PH3 adsorbed on freestanding monolayer h-BN, adsorbed without dissociation, 0.74/nm² by r2SCAN+rVV10 => nearest nonbonded approach of adsorbate P to surface N 3.35 Å, largest change in P-H bond length on adsorption 0.001 Å